NbRu (#129) by hybrid DFT (HSE06) -> mean density of states in a window of roughly ±0.2 eV centred on E_F 0.533 states/eV per atom, mean magnitude of the group velocity on the Fermi surface 5.122 10⁵ m/s
MgScNO (#123), +2.4% uniaxial strain along [001] by DFT (r2SCAN) -> unit-cell parameter a 3.099 Å, length of lattice vector c 4.475 Å, ρ 3.835 g/cm3, average nearest-neighbor distance 2.191 Å, minimum first-shell coordination distance d_min of O 2.191 Å, longest O bond length in the first coordination shell 2.238 Å
In2Ga3As4Sb (R3m) by r2SCAN+SOC -> mean atomic volume 26 Å^3/atom
Cs4Ca4SbPAs2 (I4mm) by DFT (r2SCAN) -> average ε_∞ 5.415, polarization-averaged long-wavelength refractive index 2.327, n_e − n_o -0.084
Ti3WCo2 (#123) by hybrid DFT (HSE06) -> calculated energy gap 0.0 eV
Ti2NbAu (P4/mmm), on the lattice of Zr2NbAu by DFT (r2SCAN) -> average nearest-neighbor distance 2.934 Å, average of the 14 shortest interatomic distances from the Ti site 3.157 Å
BeZnSn2N4 (#82) by hybrid DFT (HSE06) -> calculated E_g^dir 1.714 eV
Ba2ScAuO6 (Fm-3m) by DFT (r2SCAN) -> mean atomic volume 14 Å^3/atom